Formula; Space group; Case; Functional; Result; experiment
AlO₂₄P₆Ta₃; #146; at 300 K; DFT-r2SCAN; "lattice thermal conductivity 1.6 W/(m K); isotopically pure lattice thermal conductivity 1.6 W/(m K); lattice thermal conductivity in 100 nm grains 1.4 W/(m K); lattice thermal diffusivity 0.85 mm²/s; heat capacity weighted anharmonic linewidth percent of frequency 2.6"; -
GeO₆Si₂; #15; at 300 K; DFT-r2SCAN; "lattice thermal conductivity (a) 7.3 W/(m K); lattice thermal conductivity (b) 4.1 W/(m K); lattice thermal conductivity (c) 6.1 W/(m K)"; -
CrHLaO₅; #14; at 300 K; DFT-r2SCAN; "lattice thermal conductivity (a) 1.8 W/(m K); lattice thermal conductivity (b) 1.2 W/(m K)"; -
Ti2O(PO4)2; P-1; at 300 K; DFT-r2SCAN; "lattice thermal conductivity 3.2 W/(m K); isotopically pure lattice thermal conductivity 3.2 W/(m K); lattice thermal conductivity in 100 nm grains 2.6 W/(m K); lattice thermal diffusivity 1.8 mm²/s; heat capacity weighted anharmonic linewidth percent of frequency 2.0"; -
beta-MnO2; P42/mnm; at 300 K; r2SCAN+U; "lattice thermal conductivity 63 W/(m K); isotopically pure lattice thermal conductivity 63 W/(m K)"; MnO2 (phase not stated): thermal conductivity = 7.234 W/(m K) (298 K)
AgO₆P₂; #63; at 300 K; DFT-r2SCAN; "lattice thermal conductivity 5.6 W/(m K); isotopically pure lattice thermal conductivity 5.6 W/(m K); lattice thermal conductivity in 100 nm grains 4.9 W/(m K); lattice thermal diffusivity 2.6 mm²/s; isochoric heat capacity 2.14 MJ/(m³ K); heat capacity weighted anharmonic linewidth percent of frequency 2.1"; -
AuO₈RbSe₂; #12; at 300 K; DFT-r2SCAN; "lattice thermal conductivity 1.3 W/(m K); isotopically pure lattice thermal conductivity 1.3 W/(m K); lattice thermal diffusivity 0.68 mm²/s; heat capacity weighted anharmonic linewidth percent of frequency 4.4"; -
Cr₂O₁₂S₃; #148; at 600 K; r2SCAN+U; "lattice thermal conductivity 1.8 W/(m K); isotopically pure lattice thermal conductivity 1.8 W/(m K); lattice thermal conductivity in 100 nm grains 1.7 W/(m K); lattice thermal diffusivity 0.64 mm²/s; heat capacity weighted anharmonic linewidth percent of frequency 3.4"; -
GaO₆Sr₂Ta; #87; at 300 K; DFT-r2SCAN; "lattice thermal conductivity (a) 3.1 W/(m K); lattice thermal conductivity (b) 3.1 W/(m K); lattice thermal conductivity (c) 4.0 W/(m K)"; -
CuNd₂O₁₄S₂Te₂; #2; at 600 K; DFT-r2SCAN; "lattice thermal conductivity 1.4 W/(m K); isotopically pure lattice thermal conductivity 1.4 W/(m K); lattice thermal conductivity in 100 nm grains 1.3 W/(m K); lattice thermal diffusivity 0.54 mm²/s; heat capacity weighted anharmonic linewidth percent of frequency 4.2"; -
BiO₆SbTi; #163; at 300 K; DFT-r2SCAN; "lattice thermal conductivity (a) 2.1 W/(m K); lattice thermal conductivity (b) 2.1 W/(m K); lattice thermal conductivity (c) 1.9 W/(m K)"; -
O₇Sr₂V₂; #12; at 300 K; DFT-r2SCAN; "lattice thermal conductivity 2.9 W/(m K); isotopically pure lattice thermal conductivity 2.9 W/(m K); lattice thermal conductivity in 100 nm grains 2.4 W/(m K); lattice thermal diffusivity 1.5 mm²/s; heat capacity weighted anharmonic linewidth percent of frequency 3.7"; -
Ca₃Ga₂O₁₂Si₃; #230; at 600 K; DFT-r2SCAN; "lattice thermal conductivity 4.4 W/(m K); lattice thermal conductivity in 100 nm grains 3.5 W/(m K); lattice thermal diffusivity 1.3 mm²/s"; -
C₂HfN₄; #60; at 300 K; DFT-r2SCAN; "lattice thermal conductivity (a) 3.7 W/(m K); lattice thermal conductivity (b) 1.9 W/(m K); lattice thermal conductivity (c) 2.3 W/(m K)"; -
ZnS2O7; P-1; at 300 K; DFT-r2SCAN; "lattice thermal conductivity 2.0 W/(m K); isotopically pure lattice thermal conductivity 2.0 W/(m K); lattice thermal conductivity in 100 nm grains 1.7 W/(m K); lattice thermal diffusivity 0.98 mm²/s; heat capacity weighted anharmonic linewidth percent of frequency 2.8"; -
CFKO₃Zn; #188; at 300 K; DFT-r2SCAN; "lattice thermal conductivity 1.6 W/(m K); isotopically pure lattice thermal conductivity 1.6 W/(m K); lattice thermal conductivity in 100 nm grains 1.5 W/(m K); lattice thermal diffusivity 0.69 mm²/s; heat capacity weighted anharmonic linewidth percent of frequency 5.7"; -
HSi; #164; at 300 K; r2SCAN+rVV10; lattice thermal conductivity (c) 4.0 W/(m K); -
B₂Na₃O₆Sc; #14; at 300 K; DFT-r2SCAN; "lattice thermal conductivity 1.8 W/(m K); isotopically pure lattice thermal conductivity 1.9 W/(m K); lattice thermal conductivity in 100 nm grains 1.7 W/(m K); lattice thermal diffusivity 0.70 mm²/s; heat capacity weighted anharmonic linewidth percent of frequency 5.4"; -
RbInP2O7; P21/c; at 300 K; DFT-r2SCAN; "lattice thermal conductivity 0.96 W/(m K); isotopically pure lattice thermal conductivity 0.96 W/(m K); lattice thermal conductivity in 100 nm grains 0.90 W/(m K); lattice thermal diffusivity 0.51 mm²/s; heat capacity weighted anharmonic linewidth percent of frequency 4.2"; -
LiO₄Rb₂V; #36; at 300 K; DFT-r2SCAN; "lattice thermal conductivity 0.97 W/(m K); isotopically pure lattice thermal conductivity 0.98 W/(m K); lattice thermal conductivity in 100 nm grains 0.91 W/(m K); lattice thermal diffusivity 0.50 mm²/s; heat capacity weighted anharmonic linewidth percent of frequency 4.8"; -
C₂CaN₂S₂; #15; at 300 K; DFT-r2SCAN; "lattice thermal conductivity 1.7 W/(m K); isotopically pure lattice thermal conductivity 1.7 W/(m K); lattice thermal conductivity in 100 nm grains 1.5 W/(m K); lattice thermal diffusivity 0.95 mm²/s; heat capacity weighted anharmonic linewidth percent of frequency 2.9"; -
AlKO₁₂P₄; #12; at 300 K; DFT-r2SCAN; "lattice thermal conductivity (a) 2.4 W/(m K); lattice thermal conductivity (b) 1.3 W/(m K); lattice thermal conductivity (c) 2.5 W/(m K)"; -
Ba2(C3O3N3)(OCN); P-1; at 300 K; DFT-r2SCAN; "lattice thermal conductivity (b) 1.3 W/(m K); lattice thermal conductivity (c) 0.75 W/(m K)"; -
ferroelectric KDP (H₂KO₄P); -; at 300 K; DFT-r2SCAN; lattice thermal conductivity (b) 2.5 W/(m K); H2KO4P (I-42d): thermal conductivity = 1.34 W/(m K) (in the basal plane, 319 K)
anhydrite (CaO₄S); #63; at 600 K; DFT-r2SCAN; "lattice thermal conductivity 3.0 W/(m K); lattice thermal conductivity in 100 nm grains 2.7 W/(m K); lattice thermal diffusivity 1.1 mm²/s; heat capacity weighted anharmonic linewidth percent of frequency 3.3"; -
B₃Ca₄LuO₁₀; #8; at 300 K; DFT-r2SCAN; "lattice thermal conductivity (a) 1.7 W/(m K); lattice thermal conductivity (c) 2.6 W/(m K)"; -
BaO₈V₃; #11; at 300 K; r2SCAN+U; "lattice thermal conductivity (a) 1.5 W/(m K); lattice thermal conductivity (b) 2.3 W/(m K)"; -
GaH₅Sr; #62; at 300 K; DFT-r2SCAN; "lattice thermal conductivity (b) 3.4 W/(m K); lattice thermal conductivity (c) 1.6 W/(m K)"; -
CaH₄C₄O₆; #20; at 300 K; DFT-r2SCAN; "lattice thermal conductivity (a) 2.4 W/(m K); lattice thermal conductivity (b) 2.1 W/(m K); lattice thermal conductivity (c) 1.8 W/(m K)"; -
H₃KNO₃P; #14; at 300 K; DFT-r2SCAN; "lattice thermal conductivity 1.8 W/(m K); isotopically pure lattice thermal conductivity 1.8 W/(m K); lattice thermal conductivity in 100 nm grains 1.6 W/(m K); heat capacity weighted anharmonic linewidth percent of frequency 2.7"; -
RbZr2(PO4)3; R-3c; at 300 K; DFT-r2SCAN; "lattice thermal conductivity 1.7 W/(m K); isotopically pure lattice thermal conductivity 1.7 W/(m K); lattice thermal conductivity in 100 nm grains 1.6 W/(m K); lattice thermal diffusivity 0.89 mm²/s; heat capacity weighted anharmonic linewidth percent of frequency 3.3"; -
C₃In₂N₆; #167; at 300 K; DFT-r2SCAN; "lattice thermal conductivity 7.1 W/(m K); isotopically pure lattice thermal conductivity 7.1 W/(m K); lattice thermal conductivity in 100 nm grains 4.4 W/(m K); lattice thermal diffusivity 3.7 mm²/s; heat capacity weighted anharmonic linewidth percent of frequency 2.0"; -